Task: estimate the ωB97X-D3(BJ) result for gaseous MnI2⁺ (quintet, cation of: manganese diiodide).
Answer: net Hirshfeld charge on the Mn atom 0.69 e, Hirshfeld atomic charge of each I 0.16 e, Hirshfeld atomic spin population of manganese 4.63 and Hirshfeld atomic spin population of each I -0.32

Task: estimate the ωB97X-D3(BJ) result for gaseous Mn(CO)⁺ (septet, cation of: carbonylmanganese).
Answer: net Hirshfeld charge on the Mn atom 0.78 e, total Hirshfeld charge of the carbon monoxide ligand 0.22 e, Hirshfeld atomic spin population of manganese 5.90 and Hirshfeld spin population of the CO ligand 0.10

Q: What does ωB97X-D3(BJ) give for gaseous Mn(MeCp)(CO)3⁻ (doublet, anion of: tricarbonyl(methylcyclopentadienyl)manganese) (remark: a structure keeps a stray imaginary mode; the ion is at best metastable)?
A: The net Hirshfeld charge on the Mn atom is -0.01 e, the net Hirshfeld charge on the C₅H₄Me ligand is -0.36 e, the Hirshfeld charge q(CO) of each carbonyl ligand is -0.21 e, the Hirshfeld atomic spin population of manganese is 0.83, the net spin on the CH₃C₅H₄ ligand in the Hirshfeld scheme is 0.14 and the min. Hirshfeld spin pop., single carbonyl ligand is -0.03.

Q: What does ωB97X-D3(BJ) give for gaseous MnI(CO)2⁻ (quartet, anion of: dicarbonyliodomanganese)?
A: The net Hirshfeld charge on the Mn atom is 0.01 e, the net Hirshfeld charge on the I atom is -0.45 e, the Hirshfeld charge q(CO) of each carbonyl ligand is -0.28 e, the Hirshfeld atomic spin population of manganese is 3.54, the Hirshfeld atomic spin population of iodine is 0.09 and the Hirshfeld spin population per carbonyl ligand is -0.32.

Q: What does ωB97X-D3(BJ) give for gaseous MnOF⁻ (sextet, anion of: fluorooxomanganese)?
A: The net Hirshfeld charge on the Mn atom is 0.16 e, the net Hirshfeld charge on the O atom is -0.70 e, the net Hirshfeld charge on the F atom is -0.46 e, the Hirshfeld atomic spin population of manganese is 4.71, the Hirshfeld atomic spin population of oxygen is 0.20 and the Hirshfeld atomic spin population of fluorine is 0.08.

Q: What does ωB97X-D3(BJ) give for gaseous MnI⁺ (sextet, cation of: manganese monoiodide)?
A: The net Hirshfeld charge on the Mn atom is 0.93 e, the net Hirshfeld charge on the I atom is 0.07 e, the Hirshfeld atomic spin population of manganese is 4.80 and the Hirshfeld atomic spin population of iodine is 0.20.

Task: estimate the ωB97X-D3(BJ) result for gaseous Mn(OH)(CO)3⁻ (doublet, anion of: tricarbonyl(hydroxo)manganese).
Answer: net Hirshfeld charge on the Mn atom -0.01 e, sum of Hirshfeld atomic charges over the OH ligand -0.32 e, lowest Hirshfeld charge on any carbonyl ligand -0.23 e, most positive Hirshfeld charge on a single CO ligand -0.21 e, Hirshfeld atomic spin population of manganese 0.90 and spin population (Hirshfeld) of the hydroxido ligand 0.05

Q: What does ωB97X-D3(BJ) give for gaseous MnO(OH)2 (name: dihydroxooxomanganese)?
A: The net Hirshfeld charge on the Mn atom is 0.61 e, the charge from Hirshfeld population analysis on the lone O bound to the central Mn is -0.29 e, the q_Hirshfeld per OH ligand is -0.16 e, the Hirshfeld atomic spin population of manganese is 2.89, the Hirshfeld spin population of the monatomic O ligand on the central Mn is -0.05 and the Hirshfeld spin population per hydroxo ligand is 0.08.